Simulation summary

With WC, we obtain for SnSi2O6 [C2] (remark: doubtful) a direction-averaged hole mass m$_h$ (harmonic mean) of 3.133 m₀. Calculations on WMoCu3Al3 [Pmm2] (+1.6% uniaxial strain along [100]) with GGA-PBE yield a lattice parameter a of 3.759 angstrom, a length of lattice vector b of 3.663 angstrom, a c-axis length of 8.211 angstrom, a crystal density of 8.099 g/cm3, an average nearest-neighbor distance of 2.624 angstrom and a distance from aluminum to the closest atom in its first coordination shell of 2.624 angstrom.